Compound  Case  Method  Remark  Result
interstitial O2 molecule in amorphous In-Ga-Zn oxide (In:Ga:Zn = 1:3:2)  at a site beside a void where it rests at charge 0 as a triplet O2 molecule, with O bonded to In at 2.39 Å, and O bonded to Zn at 2.41 Å  HSE06 (relaxed in HSE06)  a learned potential made the glass; not checked against measurements, and a related check on crystals missed; one site in one model  effective correlation energy U 0.35 eV
C vacancy near the interface of SiO2 on the (0001) and (000-1) faces of 4H-SiC  interface 2: SiO2 on the (000-1) C-polar face of 4H-SiC, site 0.6 Å into the 4H-SiC, 4 Si neighbours  HISS  one site in one model; the same calculation in HSE06 missed its lab check  effective correlation energy U (charge -1) 0.26 eV
interstitial O in amorphous In-Zn-O with an In/Zn atomic ratio of 1/3  at a site where it rests at charge 0 as a peroxide ion, with O bonded to Zn at 1.94 Å, In at 2.17 Å, and O bonded to Zn at 1.98 Å, In at 2.24 Å, In at 2.63 Å  DD-PBE0  a learned potential made the glass; not checked against measurements, and a related check on crystals missed; a single hole may be bound too weakly; one site in one model; includes a lasting rearrangement of the glass  effective correlation energy U -0.88 eV
a-HfO2/a-Al2O3 interface with a nearby oxygen vacancy  4.2 Å deep in the a-Al2O3 layer measured from interface 2, bonded to 3 Al  TASK  one site in one model; a nearby site is lower; a lower state of another sort isn't counted; a lower structure may be missing; the same calculation in HSE06 missed its lab check  effective correlation energy U (charge +1) -0.84 eV
N_O defect in a-In-Ga-Zn-O with a cation ratio of In:Ga:Zn = 4:2:3  O site, first coordination shell in the undefected structure: 3 In at 2.07, 2.10, 2.17 Å  HSE06 (relaxed in HSE06)  a learned potential made the glass; not checked against measurements, and a related check on crystals missed; one site in one model  effective correlation energy U 0.27 eV
O vacancy near the interface of SiO2 on Si-strained Si0.5Ge0.5(001)  4.5 Å deep in the a-SiO2 layer measured from interface 2, bonded to 2 Si  HSE06  one site in one model; not converged with the cell's size; this method missed its lab check  effective correlation energy U (charge +1) -2.01 eV
N_O defect in a-In-Ga-Zn-O with a cation ratio of In:Ga:Zn = 2:2:1  O site, d(Ga–O) = 1.83, 1.99 Å and d(In–O) = 2.14 Å in the defect-free cell  HSE06 (relaxed in HSE06)  a learned potential made the glass; not checked against measurements, and a related check on crystals missed; one site in one model  effective correlation energy U 0.66 eV
oxygen interstitial close to the amorphous SiO2/amorphous InGaZnO4 interface  1.1 Å inside a-InGaZnO4 from interface 2, coordinated by 3 In (q = +2) or by 1 Ga and 2 Zn (q = -2)  HISS  one site in one model; the defect moves or rebonds away from this site; the same calculation in HSE06 missed its lab check  effective correlation energy U (charge 0) 0.93 eV
peroxide defect (q = +2) formed by hole self-trapping in amorphous In-Ga oxide with In:Ga = 1:2  residing within a few Å of an O atom with states at the top of the valence band, original first shell: Ga at 1.84, 1.88 and 1.96 Å  HSE06  a learned potential made the glass; not checked against measurements, and a related check on crystals missed; a single hole may be bound too weakly; one site in one model  effective correlation energy U -0.80 eV
N-doped amorphous In-Zn-O (one N_O, In:Zn = 2:1)  O site, original bond lengths 2.09 Å (Zn) and 2.15, 2.17, 2.21 Å (In)  r²SCAN  a learned potential made the glass; not checked against measurements, and a related check on crystals missed; a single hole may be bound too weakly; one site in one model; in a larger cell the conduction band may take its electrons  effective correlation energy U 0.07 eV
N-doped amorphous In-Ga-O (one N_O, In:Ga = 1:1)  O site, d(Ga–O) = 1.88, 1.90 Å and d(In–O) = 2.18 Å in the defect-free cell  HISS  a learned potential made the glass; not checked against measurements, and a related check on crystals missed; a single hole may be bound too weakly; one site in one model; may include the glass's own relaxation  effective correlation energy U -0.89 eV
N_O defect in a-In-Ga-Zn-O with a cation ratio of In:Ga:Zn = 2:3:1  O site, d(Ga–O) = 1.85, 2.02 Å and d(In–O) = 2.09 Å in the defect-free cell  HSE06 (relaxed in HSE06)  a learned potential made the glass; not checked against measurements, and a related check on crystals missed; one site in one model; includes a lasting rearrangement of the glass  effective correlation energy U -0.33 eV